Computed values

Compound & System & Functional & Remark & Result \\
\hline
Co grain-boundary diffusion in the (11-21)[1-100] symmetric tilt GB of HCP Ru & - & PBEsol & the same calculation in r2SCAN missed its lab check & energy of the substitutional Co above the most stable state of Co there 0.00 eV; energy of the pair of substitutional Co and a vacancy on Ru sites above the most stable state of Co there 2.05 eV \\
zinc-blende indium(III) phosphide & platinum substitutional on indium, charge +1, spin 1, about Cs symmetry, nucleus: P with 1 Pt at 2.36 Å and 3 In at 2.60 to 2.61 Å, 2.36 Å from the atom with the most spin & HSE06 & the ground state is unsure & net spin on the atom (in its Voronoi cell) 0.272 electrons; net s spin on the atom (in its PAW sphere) 0.016 electrons; net p spin on the atom (in its PAW sphere) 0.129 electrons; net d spin on the atom (in its PAW sphere) 0.004 electrons \\
monolayer CdCl$_{2}$ on monolayer HfSe$_{2}$ (parallel, AbC AbC → AbC BcA sliding) & bottom-up stacking notation, uppercase anions, strained into a commensurate 1×1 cell & optB86b-vdW & not checked against measurements; sensitive to the choice of valence shells & interlayer binding energy (in AbC AbC stacking) 18.05 meV/Å²; sliding barrier (out of AbC AbC stacking) 17.98 meV per unit cell; sliding barrier per area (out of AbC AbC stacking) 1.471 meV/Å²; sliding barrier (out of AbC BcA stacking) 8.24 meV per unit cell; peak interlayer shear stress (out of AbC AbC stacking) 310 MPa \\
O_i near the a-HfO$_{2}$/a-InGaZnO$_{4}$ interface & distance to interface 2 = 5.5 Å, in a-HfO$_{2}$, local coordination 2 Hf + 1 O at q = +2, 3 Hf at q = -2 & HISS & one site in one model; the defect moves or rebonds away from this site; not converged with the cell's size; the same calculation in HSE06 missed its lab check & transition level above valence band of amorphous InGaZnO4 (0/-2) 2.60 eV \\
surface reaction Si$_{3}$H$_{8}$* + Br* → SiH$_{3}$SiH$_{2}$SiH$_{2}$* + HBr* on an Mo/Si-terminated tetragonal MoSi$_{2}$(110) slab & - & harmonic transition-state theory on RPBE//rev-vdW-DF2 & a bond is so stretched that an adsorbate may be little more than its pieces & log10 of the backward rate constant in s⁻¹ (300 °C, per site at unit coverages) 11.8 \\
trimethyl(methylcyclopentadienyl)platinum on clean tungsten (110) & molecular adsorption, coverage 0.88 nm⁻² & r2SCAN+rVV10 & partly dissociated, with a bond stretched by over 18%; at best metastable, as a reacted form is lower in r2SCAN+rVV10 & net Bader charge on the adsorbate -1.88 e; work function change on adsorption -0.96 eV \\
short-circuited TaC(111)/Al$_{0.75}$Y$_{0.25}$N(0001)/TaC(111) capacitor with a wurtzite film and Ta-terminated electrodes & film thickness 8 cation planes, less abundant cation ordered in zigzag chains, rock-salt-structured TaC strained in-plane to match the film, atomically sharp interfaces, single-domain state & HSE06 band edges on the r2SCAN+rVV10 line-up & this method missed its lab check; the electrode is strained by up to 6.2% & electron barrier (interface that the polarization points away from) 0.99 eV; electron barrier (interface that the polarization points toward) 1.27 eV; hole barrier (interface that the polarization points away from) 3.05 eV; hole barrier (interface that the polarization points toward) 2.77 eV \\
unfunctionalized TiN(100) & ordered monolayer of the sulfonic acid C10H5F17O3S (R-SO3H → RSO3* + ½ H2, R = 1H,1H,2H,2H-perfluorodecyl), packing density 2.8 molecules/nm², 1 per supercell & optB88-vdW on rev-vdW-DF2 geometries & this kind of calculation missed its lab check; such changes were mostly too negative; noisy by about 0.05 eV & change in work function on coating 1.52 eV \\
B3 (zinc blende) Al$_{0.67}$Sc$_{0.33}$N with 4.17% of the anion sites substituted by As & cell and ions relaxed to zero stress, single Al$_{32}$Sc$_{16}$N$_{46}$As$_{2}$ SQS cell & r2SCAN+rVV10 & - & volume per cation site 24.02 Å³ \\
the aqueous cleavage of the Si-N bond of Si(OH)3-NH2 (a cluster model of silicon nitride) by HF2⁻ & 6 further explicit waters, etchant at 1 mol/L, associative path & r2SCAN-D4/SMD//B3LYP-D4 & this method missed its lab check; the change with temperature is unreliable; ωB97M-V's Si-N barriers are far below those from measured etch rates & log10 of the Eyring rate per bond in s⁻¹ (80 °C, 1 mol/L of etchant) 8.9 \\
amorphous indium gallium oxide with an atomic In:Ga ratio of 2:1 & In atom (bonded to 5 O; 3.70 Å from the defect) at an O vacancy (charge +2; the missing O was bonded to 2 In and 2 Ga; nearest metals Ga at 2.3 Å, Ga at 2.3 Å, In at 2.4 Å, In at 2.4 Å and In at 3.6 Å) & LAK on r2SCAN geometries & such values missed their lab check, which had only other elements; a learned potential made the glass; the sign means little, as η is near 1 & quadrupole coupling C_Q of ¹¹⁵In -268 MHz \\
(110)Si/SiO$_{2}$ structure & Si atom (bonded to 3 Si at 2.35 to 2.42 Å; 2.1 Å from the defect's centre; 8.8 Å into the Si from the interface) at a Si vacancy (charge -2; 8.6 Å into the Si from the interface) in a stack & HSE06 & one small model of the interface & intrinsic-atomic-orbital (IAO) charge of Si (ground state) -0.11 e \\